Q: What does HSE06 give for CdGdNiGe₂ [F222]?
A: The calculated electronic band gap is 0.00 eV.

Task: estimate the TPSS result for Zr₅Hg [P4/mmm].
Answer: density of states within about 0.2 eV of the Fermi energy 1.135 states/eV per atom

Task: estimate the r2SCAN result for zircon-type scandium phosphate [I4₁/amd].
Answer: highest zone-center phonon frequency of the computed cell 1072 1/cm

Task: estimate the PET-MAD-S 1.6+D3(BJ) (machine-learned potential) result for Rb₂Cs₂HgP₂ [R3̄m].
Answer: ΔE_f -0.47 eV atom⁻¹

Task: estimate the PBEsol result for GaAl₂PAs₂ [Imm2] (remark: without LO-TO splitting).
Answer: maximum zone-center phonon frequency (no LO-TO splitting) 423 1/cm

Task: estimate the HSE06+D3 result for Au₂Al₂Se₃S [Pm].
Answer: average nearest-neighbor distance around S (CN = 3) 2.293 Å and average nearest-neighbor distance around Se (CN = 3) 2.421 Å

Task: estimate the PBEsol result for MgCdZnSe₃ [Cm].
Answer: calculated electronic band gap 1.29 eV

Q: What does SevenNet-l3i5 (machine-learned potential) give for RbNaI₂O₆ [Pm]?
A: The ΔE_f is -0.92 eV atom⁻¹.

Task: estimate the optB88-vdW result for lithium hafnium chloride (Li₂HfCl₆) [R3̄].
Answer: atomic volume 22.0 Å³/atom

Task: estimate the SCAN result for GaAl₄N₅ [Immm].
Answer: electron effective mass 0.55 m_0

Q: What does HISS give for PbZnSe₂ [Pmn2₁] (at the lattice parameters of HgZnSe₂) (remark: doubtful: a control may not isolate what it is meant to, or may not be quite as described)?
A: The calculated minimum direct band gap is 1.873 eV.

Q: What does r2SCAN give for ZrPt₂ [Immm] (remark: without LO-TO splitting)?
A: The maximum zone-center phonon frequency (no LO-TO splitting) is 163 1/cm.

Q: What does r2SCAN give for AlGa₂NAs₂ [Imm2] (+1.5% [100] uniaxial strain)?
A: The min. optical phonon freq. at Γ (imag. as negative) is 74.36 1/cm.

Task: estimate the PBEsol+DMFT result for NbNiSi [P4/nmm].
Answer: largest paramagnetic-state d-shell local moment at long times 0.105 Bohr magnetons, highest instantaneous on-site magnetic moment of the d electrons 1.721 Bohr magnetons and quasiparticle mass renormalisation 1.235

Task: estimate the r2SCAN result for HfZr₂TiN₄ [P6̄m2].
Answer: 300 K lattice-scattering resistivity in the basal plane 36.96 μΩ-cm, c-axis electron-phonon resistivity at 300 K 12.16 μΩ-cm, total EPC strength λ 0.426 and electronic mean free path at T = 300 K 7.137 nm

Task: estimate the AM05+SOC result for NbPt [P4/mmm].
Answer: density of states within about 0.2 eV of the Fermi energy 0.606 states/eV per atom

Task: estimate the HLE16 result for RbCrTe₂ [R3m].
Answer: maximum atom-resolved spin moment 4.018 Bohr magnetons

Task: estimate the DD-r2SCANH result for InAl5As3P3 [P3m1].
Answer: calculated minimum direct band gap 2.347 eV

Task: estimate the PBEsol result for BeZn₃Se₂Te₂ [Pmm2].
Answer: electron effective mass 0.12 m_0

Task: estimate the PBEsol result for In₂AlN₃ [P3m1] ((0001) plane strained biaxially by -2%).
Answer: strain energy per atom 10.91 meV/atom and mean biaxial stress (tension positive) -6.422 GPa

Task: estimate the HSE06 result for ZrAu₃ [P6₃/mmc] (remark: without LO-TO splitting).
Answer: maximum zone-center phonon frequency (no LO-TO splitting) 168 1/cm

Q: What does r2SCAN give for B2NSb [R3m]?
A: The atomic volume is 12.2 Å³/atom.

Q: What does HSE06 give for Lu₄SnC₂Sb [P6̄m2] (remark: without LO-TO splitting)?
A: The maximum zone-center phonon frequency (no LO-TO splitting) is 523 1/cm.

Task: estimate the r2SCAN result for VRh [Cmmm] (ε = +1.6% along [001], all other strain components zero) (remark: without LO-TO splitting).
Answer: maximum zone-center phonon frequency (no LO-TO splitting) 323 1/cm